crystal & space group & case & functional & remark & result & measured \\
\hline
Pd$_{2}$CoNiO$_{4}$ & P2/m & - & optB88-vdW & - & magnetic moment per atom 0.10 Bohr magnetons per atom & - \\
cubic rubidium lead iodide & Pm-3m & - & DFT-PBEsol & - & a-axis lattice constant 6.252 Å; calculated density 4.575 g/cm³; average nearest-neighbour interatomic distance 3.385 Å & - \\
PtNi$_{3}$Al$_{4}$ & P4/mmm & - & MACE-MPA-0 (machine-learned potential) & - & average volume per atom 12.6 Å3/atom & - \\
RuCo & Pm-3m & - & DFT-PBE & - & calculated density 10.64 g/cm³; average nearest-neighbour interatomic distance 2.532 Å; a-axis lattice constant 2.923 Å; average distance from the Co site to its 8 nearest neighbors 2.532 Å & - \\
ordered MoS$_{1.5}$Se$_{0.5}$ & Cm & - & PBE+D3(BJ) & doubtful & electron band mass 0.61 m0 & - \\
GeC & P-6m2 & - & GFN1-xTB (tight binding) & - & electronic density of states near the Fermi level (within about 0.2 eV) 0.513 states/eV per atom; Fermi velocity averaged over the Fermi surface 6.767 10⁵ m/s & - \\
AlBNAs & P3m1 & - & rev-vdW-DF2 & - & average volume per atom 14.0 Å3/atom & - \\
Co$_{3}$Cu & P-6m2 & - & DFT-PBE & - & c-axis Drude plasma frequency 5.211 eV; mean ρ$_{0}$ × λ over crystal directions 7.525 10⁻¹⁶ Ω m²; resistivity–mean free path product in the basal plane 6.786 10⁻¹⁶ Ω m²; (ρλ)_c 9.619 10⁻¹⁶ Ω m² & - \\
2H-aluminum nitride & - & - & rSCAN & - & elastic modulus C$_{33}$ 389.5 GPa; elastic modulus C$_{44}$ 125.3 GPa; VRH Poisson's ratio 0.240; estimated Vickers hardness (empirical correlation) 20.36 GPa; longitudinal sound velocity v$_{l}$ (polycrystalline) 10.94 km/s; transverse wave speed c$_{T}$ in a polycrystalline solid 6.402 km/s & C33 389 GPa (wurtzite, 298 K), C44 118 GPa (hexagonal, single crystal, 298 K), Poisson's ratio 0.237 (ceramic, sintered, 4-6 um grains, 1-2% voids), microindentation hardness 12 GPa (hexagonal), longitudinal speed of sound 10.72 km/s (typical polycrystalline ceramic, density 3.23 g/cm3), transverse speed of sound 6333 m/s (wurtzite) \\
Pt2NiCuAl5 & P3m1 & - & RPBE & - & average volume per atom 17.1 Å3/atom & - \\
CdZn$_{2}$O$_{3}$ & Cm & - & DFT-PBE & - & computed energy band gap 0.21 eV & - \\
ordered Mo$_{0.5}$W$_{0.5}$Te$_{2}$ & P-6m2 & - & DFT (LDA) & - & electron band mass 0.41 m0 & - \\
ScGa$_{2}$AlO$_{6}$ & R3 & - & DFT-PBEsol & - & electron band mass 0.37 m0 & - \\
spinel hafnium(IV) nitride & - & - & DFT-PBEsol & - & bulk modulus B$_{0}$ 234 GPa & Hf3N4 (phase not stated): bulk modulus 227 GPa \\
Cs$_{2}$ZnS$_{2}$ & Ibam & +1.5% (001) biaxial strain & DFT (LDA) & - & total energy per atom referenced to zero strain 1.900 meV/atom; average in-plane stress (σ$_{xx}$ + σ$_{yy}$)/2 (tensile > 0) 0.773 GPa & - \\
Zn$_{2}$HfGeO$_{6}$ & R3 & - & SevenNet-0 (machine-learned potential) & without LO-TO splitting & maximum zone-center phonon frequency (no LO-TO splitting) 719 cm^-1 & - \\
ordered AlP$_{0.5}$As$_{0.5}$ & R3m & - & PET-OMat-S+D3(BJ) (machine-learned potential) & - & VRH shear modulus G 42.86 GPa; E$_{Hill}$ 109.2 GPa; elastic modulus C$_{11}$ 146.5 GPa; elastic modulus C$_{12}$ 52.21 GPa; elastic modulus C$_{13}$ 42.45 GPa; elastic modulus C$_{33}$ 157.4 GPa & - \\
ordered Ge$_{0.1}$Si$_{0.9}$ & R3m & +1.5% (0001) biaxial strain & DFT (LDA) & - & a-axis lattice constant 3.899 Å; lattice parameter c 46.69 Å; calculated density 2.637 g/cm³; average nearest-neighbour interatomic distance 2.352 Å; minimum first-shell distance around Si 2.340 Å; longest center-to-vertex distance in the Si coordination polyhedron 2.389 Å & - \\
Y$_{2}$NiMnO$_{6}$ (YNMO) & P-6m2 & - & DFT-PBE & doubtful & electronic density of states near the Fermi level (within about 0.2 eV) 0.232 states/eV per atom; spin polarisation of the electronic states near the Fermi level 24.57 % & - \\
TaNb3C4 & P-6m2 & +2.4% biaxial strain in the (0001) plane & DFT-PBE & - & electronic density of states near the Fermi level (within about 0.2 eV) 0.492 states/eV per atom; average in-plane stress (σ$_{xx}$ + σ$_{yy}$)/2 (tensile > 0) 11.27 GPa & - \\
Sr$_{2}$HfSnO$_{6}$ & I4/m & - & MACE-MPA-0+D3(BJ) (machine-learned potential) & - & formation energy -3.09 eV/atom & - \\
PtNiGeSi & Pmc2$_{1}$ & uniaxial strain ε = +2% along [001] & DFT-PBEsol & - & a-axis lattice constant 3.477 Å; length of lattice vector b 5.878 Å; lattice parameter c 5.525 Å; calculated density 10.43 g/cm³; average nearest-neighbour interatomic distance 2.342 Å; minimum first-shell distance around Pt 2.363 Å & - \\
ZrWS$_{4}$ & P-6m2 & - & GFN1-xTB (tight binding) & doubtful: it relaxed to a cell whose proportions differ from the given one's by over 8%; without LO-TO splitting & maximum zone-center phonon frequency (no LO-TO splitting) 391 cm^-1 & - \\
Ir$_{2}$NiSi$_{6}$ & I4/mmm & - & PET-OMat-S (machine-learned potential) & - & VRH shear modulus G 36.39 GPa; E$_{Hill}$ 101.8 GPa; elastic modulus C$_{11}$ 216.3 GPa; elastic modulus C$_{12}$ 117.7 GPa; elastic modulus C$_{13}$ 158.0 GPa; elastic modulus C$_{33}$ 215.1 GPa & - \\